Computed values

GaMe3 adsorbed on bare monoclinic WO3(001), coverage 0.92 per nm², intact
functional: r²SCAN+rVV10
remark: at best metastable, as a reacted form is lower in r2SCAN+rVV10
distortion energy of the surface on adsorption: 0.14 eV
adsorbate contribution to the deformation energy: 0.14 eV
interaction energy between the distorted adsorbate and distorted surface: -1.19 eV
nonlocal correlation contribution to the adsorption energy (dispersion): -0.37 eV

wurtzite ZnO with Na on 25% of the cation sites and Al on 25% of the cation sites, stress-free, one quasi-random Zn24Na12Al12O48 cell
functional: DFT-LDA
remark: not checked against measurements
static dielectric tensor component ε_11 = ε_22 at constant strain (3 ∥ c): 8.49
low-frequency dielectric constant for E ∥ c, clamped cell: 8.97

otherwise clean GaAs(001)-c(4×4)α, reaction AsH2C(CH3)3(g) + CH3* → AsHC(CH3)3* + CH4(g) (exchange with a surface group; the molecule's H atom bonds to the surface group's C atom, and the rest of the molecule stays on the surface) at a surface Ga atom, a neighbouring As bears H, the dimer is the middle one of its block, 1.28 nm² cell
functional: transition-state theory on HSE06-D3(BJ)//r²SCAN+rVV10
remark: not checked against measurements
log k (base 10, s⁻¹) referenced to the adsorbed state, T = 400 °C: 0.9
log k (base 10, s⁻¹) referenced to the adsorbed state, T = 550 °C: 3.0
log k (base 10, s⁻¹) referenced to the adsorbed state, T = 700 °C: 4.5

bare MgO(100), ordered monolayer of the amine C10H6F17N (R-NH2 → RNH2*, R = 1H,1H,2H,2H-perfluorodecyl), 3.25 molecules per nm², 2 per cell
functional: r²SCAN+rVV10 on rev-vdW-DF2 geometries
remark: this kind of calculation missed its lab check; such changes were mostly too negative
surface-dipole contribution to the work function change on coating (vacuum-level step, no band bending): -0.80 eV

La-doped polar orthorhombic ZrO2 (Pca2₁) with La on 6.25% of cation sites and charge-compensating vacancies on 1.56% of O sites, (001) epitaxial film, biaxial strain of -1%, alloy modelled by one Zr30La2O63 SQS, spatially uniform switching where the spacer layers turn polar and the polar layers turn into spacers
functional: DFT (PBEsol)
remark: not checked against measurements
ferroelectric switching barrier: 29.3 meV per formula unit
energy of the switched state relative to the initial state, with the dopant sites unchanged: 25.7 meV per formula unit
ferroelectric polarization P_s along c, half of the total reversal 2P_s: 40.5 μC/cm2

ferroelectric Pca2_1 Hf0.5Zr0.5O2(001) film sandwiched between W(110) electrodes under short-circuit conditions, t = 8 cation planes, ordered alloy, bcc W lattice-matched to the film by strain, abrupt single-domain model, P counted from cubic fluorite and pointing bottom to top, interstitial H between planes 5 and 6 (cation planes, from the bottom), one per 79 Å² of interface, uncharged cell
functional: RPBE on r²SCAN+rVV10 geometries
remark: not checked against measurements
formation energy of the added H, relative to H2 at 0 K, uncorrected: 1.26 eV

amorphous indium gallium zinc oxide with an atomic ratio of In:Ga:Zn = 2:3:1, Ga atom (bonded to 4 O at 1.77 to 1.87 Å), defect-free, melt-quenched sample 7
functional: HSE06 on r²SCAN geometries
remark: such values missed their lab check; a learned potential made the glass
C_Q(⁷¹Ga): 21.6 MHz

amorphous In-Ga-O with In:Ga = 3:1, O atom (bonded to 3 In; 3.24 Å from the defect) at an O vacancy holding one H (charge +1; as H on metal; the missing O was bonded to 3 In and 1 Ga; nearest metals In at 2.1 Å, In at 2.1 Å, Ga at 2.4 Å, In at 2.6 Å and In at 3.6 Å)
functional: LAK on r²SCAN geometries
remark: such values missed their lab check; a learned potential made the glass
oxygen-17 quadrupolar coupling C_Q: 4.58 MHz